Crystal & Case & Functional & Remark & Result \\
\hline
free-standing (010) slab of polar orthorhombic (Pca21) HfO$_2$ with 8 cation layers & polar c axis, coverage of 2 H$_2$O per 26 Å² on each face & one-shot HSE06 on r²SCAN+rVV10 orbitals and geometries & not checked against measurements; sensitive to the arrangement of H; the k-mesh can miss a band edge & ionization energy averaged over both surfaces 8.05 eV; electron affinity E$_{vac}$ − E$_C$ (avg. of both sides) 1.74 eV; calculated band gap (counting any surface states) 6.3 eV \\
free-standing (101) slab of polar orthorhombic (Pca21) ZrO$_2$ with 8 cation layers & polar c axis, coverage of 3 HCl per 37 Å² on each face & r²SCAN+rVV10 & not checked against measurements; it may have no barrier to the lower form; sensitive to the arrangement of H; only metastable; the k-mesh can miss a band edge & IP of the P+ surface 7.21 eV; ionization energy of the negative polar surface 7.59 eV; depth of the conduction band minimum below the vacuum level of the positive polar face 4.51 eV; electron affinity of the negative polar surface 4.88 eV; calculated band gap (counting any surface states) 2.7 eV \\
free-standing (010) slab of polar orthorhombic (Pca21) Hf$_{0.5}$Zr$_{0.5}$O$_2$ with 2 cation layers & polar direction c, Hf/Zr/Hf/Zr plane sequence, each surface loses 2 O per 27 Å² cell and gains 2 F per O lost & one-shot HSE06 on r²SCAN+rVV10 orbitals and geometries & not checked against measurements; it may have no barrier to the lower form; only metastable; the k-mesh can miss a band edge & ionization energy averaged over both surfaces 11.19 eV; electron affinity E$_{vac}$ − E$_C$ (avg. of both sides) 4.19 eV; calculated band gap (counting any surface states) 7.0 eV \\